* Ag5 Cu1 O8 Zn1 (Immm): LDA (remark: doubtful: it includes the strain energy of another functional's geometry) Cu6ZnO8–Ag6ZnO8 mixing energy (Fm-3m endmembers as reference) 2.040 meV per atom
* Cu5AgZnO8 (Immm): MACE-MPA-0 (machine-learned potential) (remark: doubtful: the cell and its end members may not have kept one structure) Cu6ZnO8–Ag6ZnO8 mixing energy (Fm-3m endmembers as reference) -1.516 meV per atom